At the harmonic transition-state theory on RPBE//rev-vdW-DF2 level, the reaction star-C4* → CCC* + C* on Si-terminated MnP-type RhSi(011) (axes b < a < c) (star-C4: three bare carbon atoms around a fourth) shows a log10 of the forward rate constant in s⁻¹ (200 °C) of 3.7, a log10 of the forward rate constant in s⁻¹ (300 °C) of 5.4, a log10 of the forward rate constant in s⁻¹ (400 °C) of 6.6 and a log10 of the backward rate constant in s⁻¹ (300 °C, per site at unit coverages) of 0.9.

At the LC-ωPBE-D3(BJ)/SMD//B3LYP-D4 level, the reaction HF + In(OH)2(PH2)(H2O) → PH3 + InF(OH)2(H2O) in aqueous solution (in pure water, 1 M undissociated molecules, continuum solvation only) (remark: checked against only a few measurements; the continuum hydrates HF too weakly) shows a Gibbs energy of reaction at 25 °C of -23.5 kJ/mol.

According to rev-vdW-DF2, adsorbed SiHCl3 on Si-terminated tetragonal WSi2(112) (remark: this method missed its lab check on binding energies) has a harmonic free energy of adsorption at 10 Pa (200 °C) of 0.79 eV, a harmonic free energy of adsorption at 10 Pa (300 °C) of 1.02 eV and a harmonic free energy of adsorption at 10 Pa (400 °C) of 1.25 eV.

According to transition-state theory on optB88-vdW//r²SCAN+rVV10, bis(tert-butylimido)bis(dimethylamido)molybdenum adsorbed on a full inhibitor layer of (dimethylamino)trimethylsilane (bound by SiMe3(NMe2) + H* → SiC3H9* + C2H7N; 2.8 per nm²), less one molecule per cell, on a-SiO2 slab with 4.1 surface OH per nm² (1.45 nm² supercell, gas pressure 10 Pa) (remark: not checked against measurements; one patch of a glass that a learned potential made; the slab has a lower form; with estimated vibrations) has a log10 of the equilibrium fractional coverage by the intact molecule, ignoring reactions (250 °C) of -6.6.

At the ωB97M-V//ωB97X-D3(BJ) level, the gas-phase ion-pair formation e⁻ + MoCl3(OtBu) → MoCl3⁻ + OtBu⁺ (rearranged) + e⁻ (remark: not checked against measurements) shows a thermochemical threshold energy at 0 K of 6.72 eV.

According to CCSD(T)//PBE0-D3(BJ), the gas-phase reaction SnMe3(CF3) → SnMe3 + CF3 has a bond dissociation enthalpy at 298 K of 298.6 kJ/mol.

According to PBEsol ΔSCF on r²SCAN+rVV10 geometries, an N atom (bonded to 2 C and Si; one of 2 alike) of intact adsorbed SiMe2(NMe2)2 on Ir(111), with a quarter layer of O in fcc hollows (2×2) (coverage 0.98 per nm²) (remark: its lab check passed, but had no case like this) has a core-level N 1s binding energy (from the Fermi level, calibrated to one measured line) of 398.38 eV.

According to PBEsol, perovskite-phase BaTiO3 with 1 barium substituted for titanium and 1 oxygen vacancy for every 8 formula units (relaxed to zero stress, lowest-energy configuration sampled) (remark: not checked against measurements) has an energy relative to 0.875 perovskite BaTiO3 + 0.25 rock-salt BaO of 225.8 meV per formula unit.

According to r²SCAN-D4//ωB97X-D3(BJ), the gas-phase dissociative ionization e⁻ + InH2Me → InH2⁺ + CH3 + 2 e⁻ (remark: not checked against measurements) has a thermochemical threshold energy at 0 K of 9.26 eV.

At the r²SCAN+rVV10 level, trihydrido(trimethylamine)aluminium adsorbed on bare Ru(0001) (1.01 nm² cell) shows a molecular adsorption energy (negative if bound) of -4.69 eV.

At the r2SCAN level, Ag solute atom at an Zn lattice site, coherent TB on (111), in ZnTe [F-43m] (rotational twin, charge state -1) (remark: not checked against measurements) shows a segregation energy (on the site nearest the fault plane, negative if bound, from the side of the polar fault on which the guest's energy is lower) of -0.002 eV.

According to rev-vdW-DF2, solid Zn(tmeda)Cl2 (molecular crystal, space group P21/c, 4 formula units per primitive cell) (remark: this method missed its lab check on differences between like compounds) has a change in zero-point energy on sublimation of -3.9 kJ/mol.

According to PBEsol on rescaled r²SCAN geometries, a free-standing 0.74 nm thick (111) film of NiAl [Pm-3m] (9 atomic layers, both faces Al-terminated, with 7.1 Cl atoms/nm² adsorbed in an ordered layer on the top face, 300 K, current along [10-1]) (remark: not checked against measurements) has a ballistic conductance per width (Fermi level shifted by -0.2 eV) of 7.41 G₀/nm, a ballistic conductance per width (Fermi level shifted by -0.1 eV) of 8.13 G₀/nm, a ballistic conductance per width (Fermi level shifted by +0.1 eV) of 9.88 G₀/nm and a ballistic conductance per width (Fermi level shifted by +0.2 eV) of 10.2 G₀/nm.

At the LAK on r²SCAN geometries level, heavily doped SiGe (F-43m) with 3.12% substitution of Ge by Tl ([Tl] = 7.3×10²⁰ cm⁻³) (atomically ordered alloy, neutral dopants on a regular lattice, r2SCAN cell of the dopant-free crystal, SOC off) (remark: not checked against measurements) shows a Fermi level below the valence band edge of 0.260 eV and a Fermi level below the conduction band edge of 1.216 eV.

According to one-shot HSE06 on r²SCAN+rVV10 orbitals and geometries, a freestanding (111)-oriented HfO2 thin film 5 cation layers thick, cut from the ferroelectric orthorhombic Pca2_1 phase (c as the polar axis, uptake of 2 H2O per surface in a 45 Å² cell) (remark: not checked against measurements; sensitive to the arrangement of H) has a change in ionisation energy from the bare film (from the bulk band edge, mean of both faces) of -0.16 eV.

At the r2SCAN level, an O atom (bonded to 3 In; to 4 In without the defect; 3.01 Å from the defect) at an O vacancy holding one H (charge -1; as H on metal; the missing O was bonded to 2 In and 1 Ga; nearest metals Ga at 1.8 Å, In at 2.2 Å, In at 2.5 Å, Ga at 3.2 Å and In at 3.5 Å) in low-density amorphous InGaZnO4 (5.24 g/cm³) (remark: such values missed their lab check; a learned potential made the glass; metals trap two of the electrons, and in HSE06 such forms are almost never as stable as charge +1; includes a lasting rearrangement of the glass) shows a quadrupole coupling C_Q of ¹⁷O of 5.41 MHz and a field-gradient asymmetry η of 0.59.

At the HSE06-D3(BJ)//r²SCAN+rVV10 level, the etch step (*Si)(*SiH)SiCl2 + Cl2(g) → (*SiH)SiCl3 + *SiCl (Cl2 breaking the Si-Si back bond; once the site has reacted with 1 HCl) on Si(110), with one H on each top Si atom (1.25 nm² cell) (remark: not checked against measurements) shows an adsorption energy before reaction (negative if bound) of -0.25 eV and a reaction energy (from the separated reactants to the product) of -4.11 eV.

At the r²SCAN+rVV10 on rescaled rev-vdW-DF2 geometries level, N at a subsurface interstitial site of the Ni/Si-terminated NiSi(111) surface (axes b < a < c, the most weakly bound atom of an adsorbed layer of 10.4 N atoms/nm² (8 per cell), with the others left on the surface, most stable site 2.15 to 4.3 Å deep) (remark: the same calculation in rev-vdW-DF2 missed its lab check on pure metals) shows an energy relative to N on the surface of 1.58 eV.

According to RPBE, off-center H on Si's site in RuSi [Pm-3m] (remark: not checked against measurements) has a formation energy relative to that of H's most stable site (extreme Ru-rich limit, where a native defect costs no energy) of 0.00 eV, a formation energy relative to that of H's most stable site (extreme Si-rich limit, where a native defect costs no energy) of 1.19 eV and a formation energy relative to that of H's most stable site (chemical potentials midway between their two extremes) of 0.00 eV.

At the PBEsol on r²SCAN geometries level, the recoil ejection of Al from the surface of clean (111) surface of aluminum (kick 25° from the outward normal at a random open azimuth to the Al atom, which has 9 Al-Al bonds to the surface and is outermost, 0.83 nm² cell at 0 K) (remark: the same calculation in r2SCAN missed its lab check on differences between elements' cohesive energies) shows a frozen-atom removal energy (to take neutral Al far away with every atom frozen) of 4.41 eV.

At the ωB97M-V/SMD//B3LYP-D4 level, the third intermediate in the aqueous cleavage of the Si-O bond of Si(OH)3-OAl(OH)3⁻ (a cluster model of a silicate of Al) by HF with H3O⁺ (3 further explicit waters, etchant at 1 mol/L, its parts already together, associative path; at this point: adduct) shows a Si-O Wiberg bond order (bond to the leaving group) of 0.45, an intrinsic atomic orbital charge on the central Si of 1.94 e, an intrinsic atomic orbital charge on the leaving O of -0.88 e and a Si-F Wiberg bond order (new bond) of 0.51.

According to LDA on r²SCAN+rVV10 geometries, a free-standing (010) film of 4 cation layers cut from polar orthorhombic (Pca21) ZrO2 (polar axis c, bare) (remark: not checked against measurements) has a surface energy (mean of both faces) of 1.91 J/m2, an energy relative to the bulk monoclinic (P21/c) phase of 839.2 meV per cation, an energy of the crystal that it was cut from relative to the bulk monoclinic (P21/c) phase of 40.1 meV per cation and a magnitude of the difference between its faces' vacuum levels of 0.00 eV.

At the LDA level, wurtzite AlN with B on 2.08% of the cation sites (stress-free, one quasi-random Al47BN48 cell) shows a static permittivity perpendicular to c (at fixed strain) of 8.15 and a static permittivity along c (at fixed strain) of 9.60.

According to r2SCAN, Mo in an interstitial position in GaN (minimum-energy configuration at every charge state) (remark: not checked against measurements) has a transition level above valence band (+2/+1) of 1.89 eV, a pressure coefficient of the transition level's height above the valence band (+2/+1) of -1 meV/GPa and a pressure coefficient of the transition level's depth below the conduction band (+2/+1) of 37 meV/GPa.

According to rev-vdW-DF2 with spin-orbit coupling, a bilayer of WSSe (Se-W-S from the bottom) on MoSSe (S-Mo-Se from the bottom) in AbA BcB stacking (anion positions in capital letters, lowest plane first, strained to remove the lattice mismatch) (remark: not checked against measurements) has a valence band maximum relative to the vacuum above (at K) of -5.791 eV, a share of the valence band maximum on layer 1 from the bottom of 1 %, a share of the valence band maximum on layer 2 from the bottom of 99 %, a conduction band minimum relative to the vacuum above (at 0.55 of the way from Γ to K) of -4.687 eV, a share of the conduction band minimum on layer 1 from the bottom of 70 % and a share of the conduction band minimum on layer 2 from the bottom of 30 %.

According to r²SCAN+rVV10, a free-standing rutile (P42/mnm) TiO2(101) slab with 6 cation layers (peroxo groups on both faces, from 2 extra O on each per 50 Å², 2×1 cell) (remark: not checked against measurements) has a mean bond length in cation layer 1 (counted from the surface, mean of both faces) of 1.954 Å, a mean bond length in cation layer 2 (counted from the surface, mean of both faces) of 1.942 Å and a mean bond length in cation layer 3 (counted from the surface, mean of both faces) of 1.952 Å.

At the r²SCAN ΔSCF level, a substitutional Y impurity at the Ti site in antiferrodistortive TiSrO3 (charge -1, atom: Ti with 6 O at 1.85 to 2.01 Å, 3.9 Å from the defect) (remark: such values missed their lab check, which had only other elements) shows a core-level Ti 2p binding-energy shift (relative to the perfect crystal) of -0.08 eV, an initial-state part of the Ti 2p shift (relative to the perfect crystal) of -0.17 eV and a final-state (screening) part of the Ti 2p shift (relative to the perfect crystal) of 0.09 eV.

At the rev-vdW-DF2 level, the reaction MoO2(acac)* → MoO2* + acac* on Mo(321) (acac: acetylacetonate) (remark: this method puts whole depositions too far uphill) shows a reaction energy (each species adsorbed separately) of -0.82 eV.

According to B2GP-PLYP-D3(BJ)//ωB97X-D3(BJ), the gas-phase dissociative electron attachment e⁻ + BCl3(NHMe2) → BCl2(NHMe2) + Cl⁻ (remark: not checked against measurements) has a thermochemical threshold energy at 0 K of 1.40 eV.

According to RPBE on r²SCAN+rVV10 geometries, one Ti atom on free-standing graphene with a N-substituted C monovacancy (3 N atoms replacing the rim atoms) (remark: the same calculation in r2SCAN+rVV10 missed its lab check) has a binding energy (at its deepest site, against the free atom, positive if bound) of 5.61 eV, an energy relative to the free atom (at the transition state for passing through) of -3.34 eV, an energy relative to an adatom on the pristine sheet (at its deepest site) of -4.49 eV and an energy relative to an adatom on the pristine sheet (at the transition state for passing through) of -2.21 eV.

At the DLPNO-CCSD(T)/CBS//B3LYP-D4 plus ωB97M-V/SMD solvation level, H3O⁺-promoted acid hydrolysis of the Si-Cl bond of the halogen-etched Si model cluster SiH(SiH3)2-Cl in water (adduct-free direct pathway, 1 M etchant, 3 added explicit waters) (remark: this method missed its lab check; probably too high, as the hydronium must stay beside the bond) shows a Gibbs energy barrier at 25 °C (largest rise from the reactants or any minimum reached first) of 113.1 kJ/mol and a log10 of the Eyring rate per bond in s⁻¹ (25 °C, 1 mol/L of etchant) of -7.0.

At the HISS level, a substitutional Be impurity at the C site in 4H-SiC [P6_3mc] (quasi-cubic C site, spin moment 0 μB in charge state +4 and 1 μB in charge state +3) (remark: it has rearranged away from the named sites; an unsure charge correction; such values missed their lab check) shows an emission width at 0 K (electron capture at charge +4) of 0.39 eV.